First-principles data

Formula, Space group, Method, Result
intermetallic MoRu₂Ni, No. 187, PBEsol, N(E) within ~0.2 eV of EF 1.335 states/eV per atom; mean Fermi velocity ⟨vF⟩ 2.989 10⁵ m/s
ScVI₆ (scandium vanadium iodide), No. 162, LDA, N(E) within ~0.2 eV of EF 0.768 states/eV per atom; spin polarization near the Fermi level 99.92 %; largest atomic spin magnetic moment 1.784 Bohr magnetons